compound & system & theory & remark & result \\
\hline
aqueous Ge-O scission with HF2⁻ as the etching species (Ge(OH)F2-OGe(OH)3 cluster for GeO2) & 3 further explicit waters, etchant at 1 mol/L, associative path & LC-ωPBE-D3(BJ)/SMD//B3LYP-D4 & this method missed its lab check & relative free energy ΔG of the adduct IM1 at 25 °C (separated reactants taken as zero) -10.2 kJ mol⁻¹; Gibbs free energy ΔG at 25 °C of the second transition state, in which the Ge–F bond forms and hydrogen is transferred, referenced to infinitely separated reactants 7.1 kJ mol⁻¹; Gibbs free energy of the second intermediate (adduct) relative to the separated reactants at 25 °C -26.5 kJ mol⁻¹; G_rel of the 3rd TS (Ge-O bond-breaking step, T = 25 °C, zero at isolated reactants) -6.6 kJ mol⁻¹; Gibbs free energy of the third intermediate (adduct) relative to the separated reactants at 25 °C -31.9 kJ mol⁻¹ \\
aqueous-phase Si–H scission by OH⁻ in the Si(SiH3)2(OH)-H cluster model of Si & 3 further explicit waters, etchant at 1 mol/L, associative path & DLPNO-CCSD(T)/CBS//B3LYP-D4 plus ωB97M-V/SMD solvation & this method missed its lab check & relative free energy ΔG of the adduct IM1 at 25 °C (separated reactants taken as zero) 18.5 kJ mol⁻¹; Gibbs free energy of the second intermediate (bond cleaved, new group on the central atom) relative to the separated reactants at 25 °C 36.3 kJ mol⁻¹ \\
aqueous Si-O scission with HF2⁻ as the etching species (SiF3-OSiF3 cluster for SiO2) & 3 further explicit waters, etchant at 1 mol/L, associative path & LC-ωPBE-D3(BJ)/SMD//B3LYP-D4 & this method missed its lab check & relative free energy ΔG of the adduct IM1 at 25 °C (separated reactants taken as zero) -30.2 kJ mol⁻¹; Gibbs free energy ΔG at 25 °C of the second transition state, in which the Si–F bond forms and hydrogen is transferred, referenced to infinitely separated reactants -22.4 kJ mol⁻¹; Gibbs free energy of the second intermediate (adduct) relative to the separated reactants at 25 °C -54.8 kJ mol⁻¹; ΔG(TS3, Si–O cleavage + H transfer) vs. separated reactants at 25 °C -36.5 kJ mol⁻¹; relative free energy of the product complex (PC) at 25 °C, with the sum of the isolated reactants set to zero -60.5 kJ mol⁻¹ \\
OH⁻ attack on Si(OSiH3)3–H (molecular model of native silicon oxide) in water with rupture of the Si–H bond & 3 further explicit waters, etchant at 1 mol/L, associative path & DLPNO-CCSD(T)/CBS//B3LYP-D4 plus ωB97M-V/SMD solvation & this method missed its lab check & relative free energy ΔG of the adduct IM1 at 25 °C (separated reactants taken as zero) 10.4 kJ mol⁻¹; Gibbs free energy of the second intermediate (bond cleaved, new group on the central atom) relative to the separated reactants at 25 °C 28.1 kJ mol⁻¹ \\